OH-terminated amorphous InGaZnO4 (6.9 OH nm⁻²), O atom (in AlClHO; bonded to H and Al, and to Zn of the surface) of the adsorbed product of the step O-AlCl2* + H2O → O-AlCl(OH)* + HCl (earlier: AlCl3 monomer binds at O-H and loses Cl as HCl), surface concentration Γ = 0.86 nm⁻² | HSE06 ΔSCF on r2SCAN+rVV10 geometries (remark: not checked against measurements; one small patch, and a learned potential made the glass; the surface is metastable, as it has a lower form; the product may have lower forms) | XPS chemical shift of O 1s vs. O bonded to 2 H in H2O(g) -3.25 eV